Q: What does transition-state theory on r2SCAN+rVV10 give for the ligand transfer F* + AlCl(CH3)2 → CH3* + AlFCl(CH3), which hands CH3 to a top Al atom (originally bonded to 5 F) on amorphous AlF3 (1.39 nm² cell) (remark: this method missed its lab check on barriers; a higher saddle may lie on the way; one site of one small amorphous model; the barrier may be largely the molecule's release from another site; the products lie above the transition state)?
A: The log10 of the kinetic constant in s⁻¹ for the adsorbed molecule passing over the barrier at 150 °C is -3.1, the log10 of the kinetic constant in s⁻¹ for the adsorbed molecule passing over the barrier at 250 °C is -0.1 and the log10 of the kinetic constant in s⁻¹ for the adsorbed molecule passing over the barrier at 350 °C is 2.0.

Q: What does transition-state theory on rev-vdW-DF2//r2SCAN+rVV10 give for the reaction SiCl2(g) + H* → SiHCl2* (insertion in a surface bond) at a surface Si atom on H-terminated Si(110) (1.25 nm² surface cell) (remark: not checked against measurements)?
A: The log10[k(800 °C)/s⁻¹], starting from the adsorbed state is 9.0 and the log10[k(1000 °C)/s⁻¹], starting from the adsorbed state is 9.5.

Task: estimate the transition-state theory on r2SCAN+rVV10 result for the reaction Si2H6(g) → Si2H5* + H* (dissociative adsorption) at the two atoms of one dimer (bare Si and bare Si) on clean Si0.75Ge0.25(001) surface with (2×1) periodicity (2.41 nm² surface cell) (remark: this method missed its lab check on barriers; one random arrangement of the alloy).
Answer: log10[k(800 °C)/s⁻¹], starting from the adsorbed state 10.7 and log10[k(1000 °C)/s⁻¹], starting from the adsorbed state 10.9

Task: estimate the transition-state theory on r2SCAN+rVV10 result for the reaction O-H* + SiH2(NHtBu)2 → O-SiH(NHtBu)2* + H2 (first ligand exchange) on amorphous SiO2 with 4.1 OH per nm² (1.45 nm² cell) (remark: this method missed its lab check on barriers; one patch of a glass that a learned potential made).
Answer: base-10 log of the elementary-step rate constant, in s⁻¹, from the adsorbed initial state at 100 °C -10.1, base-10 log of the elementary-step rate constant, in s⁻¹, from the adsorbed initial state at 200 °C -5.4, base-10 log of the elementary-step rate constant, in s⁻¹, from the adsorbed initial state at 300 °C -2.4 and base-10 log of the elementary-step rate constant, in s⁻¹, from the adsorbed initial state at 400 °C -0.2

Q: What does transition-state theory on r2SCAN+rVV10 give for the reaction BH2* + H* → BH* + H2(g) (elimination from an adsorbed fragment; the group's H leaves with the other site's H) at neighbouring atoms of two dimers in one row (Ge-BH2 and Ge-H) on otherwise H-terminated Si(001)-(2×1) (2.36 nm² surface cell) (remark: not checked against measurements; a lower path may exist; other bonds change too; the surface rearranged as it relaxed)?
A: The log10 of the rate constant in s⁻¹ at 400 °C is -6.9, the log10 of the rate constant in s⁻¹ at 600 °C is -2.0, the log10 of the rate constant in s⁻¹ at 800 °C is 1.1 and the log10 of the rate constant in s⁻¹ at 1000 °C is 3.3.

Q: What does transition-state theory on HSE06-D3(BJ)//r2SCAN+rVV10 give for the reaction N-GaMe2* + NH3 → N-GaMe(NH2)* + CH4 (co-reactant's ligand exchange; following N-H* + GaMe3 → N-GaMe2* + CH4; the grafted Ga is bonded to one N and one NH2 of the surface) on NH2/NH-terminated β-Si3N4(0001) (6.0 NH2 nm⁻², 6.0 NH nm⁻²) (1.50 nm² surface cell) (remark: r2SCAN+rVV10 missed its lab check on barriers)?
A: The log10[k(300 °C)/s⁻¹], starting from the adsorbed state is 0.4 and the log10[k(400 °C)/s⁻¹], starting from the adsorbed state is 2.4.

Task: estimate the transition-state theory on HSE06-D3(BJ)//r2SCAN+rVV10 result for the etch step (*Ge)(*GeH)GeF2 + HF(g) + H2O(g) → (*Ge)GeF3 + *GeH2 + H2O(g) (HF breaking the Ge-Ge chain bond, with H2O as the proton's relay; once the site has reacted with 1 HF) on Ge(110), with one H on each top Ge atom (1.36 nm² cell) (remark: r2SCAN+rVV10 missed its lab check on barriers).
Answer: log base 10 of the per-second reaction rate constant of the adsorbed species at 25 °C -17.5, log base 10 of the per-second reaction rate constant of the adsorbed species at 250 °C -5.2 and log base 10 of the per-second reaction rate constant of the adsorbed species at 600 °C 1.3

Q: What does transition-state theory on RPBE//r2SCAN+rVV10 give for the reaction Bi (adatom) + As (top layer) → Bi (top layer) + As (adatom) (an adatom's exchange into the top layer) on clean (110) surface of InAs (1.57 nm² surface cell) (remark: not checked against measurements; a lower path may exist)?
A: The log10 of the rate constant in s⁻¹ at 400 °C is 4.6, the log10 of the rate constant in s⁻¹ at 550 °C is 6.0 and the log10 of the rate constant in s⁻¹ at 700 °C is 7.0.

Task: estimate the transition-state theory on RPBE//r2SCAN+rVV10 result for the reaction ZnEt* → Zn* + Et* (further dissociation; following ZnEt2 → ZnEt* + Et*; the grafted Zn is bonded to three Ir of the surface) on pristine Ir(111) surface (1.02 nm² surface cell) (remark: not checked against measurements).
Answer: log10 of the rate constant in s⁻¹ at 100 °C 0.9, log10 of the rate constant in s⁻¹ at 200 °C 3.1, log10 of the rate constant in s⁻¹ at 300 °C 4.5 and log10 of the rate constant in s⁻¹ at 400 °C 5.5

Task: estimate the transition-state theory on RPBE//r2SCAN+rVV10 result for the reaction SiH3* → SiH2* + H* (decomposition of an adsorbed fragment; the group's H moves to a surface C atom that is two bonds from its site) at two neighbouring atoms of a step's edge (C-SiH3 and bare C) on otherwise H-covered 4H-SiC(0001) with bilayer steps (2.62 nm² cell) (remark: r2SCAN+rVV10 missed its lab check on barriers).
Answer: log10 of the rate constant in s⁻¹ at 1100 °C 10.9, log10 of the rate constant in s⁻¹ at 1350 °C 11.2 and log10 of the rate constant in s⁻¹ at 1600 °C 11.5

Task: estimate the transition-state theory on r2SCAN+rVV10 result for the reaction HfCl4 → HfCl3* + Cl* (dissociative adsorption) on bare Mo(110) (1.12 nm² cell) (remark: this method missed its lab check on barriers).
Answer: log10[k(100 °C)/s⁻¹], starting from the adsorbed state 11.6, log10[k(200 °C)/s⁻¹], starting from the adsorbed state 11.8, log10[k(300 °C)/s⁻¹], starting from the adsorbed state 11.8 and log10[k(400 °C)/s⁻¹], starting from the adsorbed state 11.9

Task: estimate the transition-state theory on rev-vdW-DF2//r2SCAN+rVV10 result for the reaction Mg(C5H5)2(g) → MgC5H5* + C5H5* (dissociative adsorption; MgC5H5 goes to the N atom and C5H5 to the Ga atom) at two top atoms that surface each other across a trough (bare Ga and bare N) on clean (10-10) surface of GaN (1.32 nm² surface cell) (remark: r2SCAN+rVV10 missed its lab check on barriers; a higher saddle may lie on the way; a lower path may exist; crowded by its periodic images; the saddle covers only a later part of the step).
Answer: log10 k (s⁻¹) for barrier crossing from the initial state of the path, 700 °C 10.9, log10 k (s⁻¹) for barrier crossing from the initial state of the path, 900 °C 11.3 and log10 k (s⁻¹) for barrier crossing from the initial state of the path, 1100 °C 11.5

Task: estimate the transition-state theory on r2SCAN+rVV10 result for the reaction N-AlMeCl* + NH2 → N-AlCl(CH2)* + NH3 (hydrogen abstraction by a radical; following N-H* + AlMe2Cl → N-AlMeCl* + CH4; the grafted Al is bonded to one N and one NH2 of the surface) on (10-10) face of AlN with all outermost Al singly NH2-terminated and all outermost N singly H-terminated (0.93 nm² supercell) (remark: not checked against measurements).
Answer: base-10 log of the elementary-step rate constant, in s⁻¹, from the adsorbed initial state at 300 °C 10.4 and base-10 log of the elementary-step rate constant, in s⁻¹, from the adsorbed initial state at 400 °C 10.5

Q: What does transition-state theory on HSE06-D3(BJ)//r2SCAN+rVV10 give for the reaction O-H* + Si2Cl6 → O-Si(SiCl3)Cl2* + HCl (first ligand exchange; SiCl3 = trichlorosilyl) on monoclinic HfO2(001) with a bridging hydroxyl coverage of 7.6 OH/nm² (1.06 nm² surface cell) (remark: r2SCAN+rVV10 missed its lab check on barriers; a higher saddle may lie on the way; a lower path may exist)?
A: The log10[k(100 °C)/s⁻¹], starting from the adsorbed state is -13.0, the log10[k(200 °C)/s⁻¹], starting from the adsorbed state is -7.4, the log10[k(300 °C)/s⁻¹], starting from the adsorbed state is -3.8 and the log10[k(400 °C)/s⁻¹], starting from the adsorbed state is -1.3.

Q: What does transition-state theory on ωB97M-V//r2SCAN+rVV10 give for the reaction O-H* + SiPh(OMe)3 → O-SiPh(OMe)2* + MeOH (first ligand exchange) on hydroxylated α-Al2O3(0001) with 15.3 bridging OH/nm² (1.37 nm² surface cell) (remark: r2SCAN+rVV10 missed its lab check on barriers; a higher saddle may lie on the way)?
A: The log10[k(100 °C)/s⁻¹], starting from the adsorbed state is -5.6, the log10[k(200 °C)/s⁻¹], starting from the adsorbed state is -1.8, the log10[k(300 °C)/s⁻¹], starting from the adsorbed state is 0.6 and the log10[k(400 °C)/s⁻¹], starting from the adsorbed state is 2.4.

Task: estimate the transition-state theory on rev-vdW-DF2//r2SCAN+rVV10 result for the reaction O-H* + O-SiH3* → (O)2SiH2* + H2 (later ligand exchange; following O-H* + SiH3(NiPr2) → O-SiH3* + HNiPr2; the grafted Si is bonded to one O of the surface) on amorphous InGaZnO4 surface bearing 6.9 OH groups per nm² (1.16 nm² surface cell) (remark: r2SCAN+rVV10 missed its lab check on barriers; a higher saddle may lie on the way; may be largely strain; one patch of a glass that a learned potential made).
Answer: log10 of the rate constant in s⁻¹ at 100 °C -3.4, log10 of the rate constant in s⁻¹ at 200 °C -0.3, log10 of the rate constant in s⁻¹ at 300 °C 1.7 and log10 of the rate constant in s⁻¹ at 400 °C 3.1